{"formula": "(NH4)2S5", "sg": "P21/c", "xc": "r²SCAN+rVV10", "formation energy relative to the convex hull [meV per atom]": 0.0, "atomization energy per atom [eV per atom]": 3.21, "crystallographic density Dx [g/cm³]": 1.70}
{"formula": "Bi2MnF11", "sg": "C2/c", "xc": "r²SCAN+U", "net spin moment [μB/atom]": 0.2}
{"formula": "C6H6BrNO2", "sg": "P21/c", "xc": "r²SCAN + spin-orbit coupling", "valence-band spin-splitting energy [meV]": 0.00, "linear-in-k valence-band spin-splitting parameter [eV Å]": 0.00, "magnitude of the conduction-band spin splitting [meV]": 0.00, "conduction band spin splitting parameter αc [eV Å]": 0.00}
{"formula": "CuMg2AlSe4", "sg": "I-42m", "xc": "DFT-r2SCAN", "elastic constant C11 [GPa]": 75.1, "elastic constant C12 [GPa]": 48.9, "elastic constant C13 [GPa]": 49.5, "elastic constant C33 [GPa]": 79.9, "elastic constant C44 [GPa]": 29.1, "elastic constant C66 [GPa]": 33.2}
{"formula": "KMnF3", "sg": "I4/mcm", "xc": "DFT-HSE06", "calculated bandgap [eV]": 5.2}
{"formula": "ScPd6Sn2", "sg": "C2/m", "xc": "DFT-r2SCAN", "reflectance at a wavelength of 450 nm [%]": 50, "reflectance at a wavelength of 550 nm [%]": 51, "reflectance at a wavelength of 633 nm [%]": 56, "reflectance at a wavelength of 650 nm [%]": 57}
{"formula": "TiV2Mo5", "sg": "I4/mmm", "xc": "DFT-r2SCAN", "interband contribution to ε2 at 0.5 eV": 70, "interband contribution to ε2 at 0.75 eV": 44, "interband contribution to ε2 at 1 eV": 31, "interband contribution to ε2 at 1.25 eV": 31, "interband contribution to ε2 at 1.5 eV": 30, "interband contribution to ε2 at 2 eV": 28}
{"formula": "La3InAl", "sg": "Cmcm", "xc": "DFT-r2SCAN", "nearest-neighbour bond length d(La–Al) [Å]": 3.32, "nearest-neighbour bond length d(La–In) [Å]": 3.33}
{"formula": "ordered Cu3Ga0.5Al1.5", "sg": "P21/m", "xc": "DFT-r2SCAN", "formation energy from the elements [eV per atom]": -0.2}
{"formula": "β-silver metavanadate", "sg": "Cm", "xc": "DFT-r2SCAN", "mean atoms-in-molecules (AIM) basin volume for Ag [Å3]": 17.9, "mean atoms-in-molecules (AIM) basin volume for V [Å3]": 6.7, "mean atoms-in-molecules (AIM) basin volume for O [Å3]": 12.6}
{"formula": "Cs3Ba(AsO4)2", "sg": "C2/m", "xc": "DFT-HSE06", "calculated minimum direct band gap [eV]": 2.48}
{"formula": "BaAlGe", "sg": "P213", "xc": "DFT-r2SCAN", "EFG Vzz (Ba) [×10²¹ V/m²]": 2.61, "barium electric field gradient (EFG) asymmetry parameter": 0.20, "magnitude of e²qQ/h at the Ba site [MHz]": 14.9, "highest NQR transition frequency for Ba [MHz]": 7.51, "EFG Vzz (Al) [×10²¹ V/m²]": 1.31, "aluminum electric field gradient (EFG) asymmetry parameter": 0.18}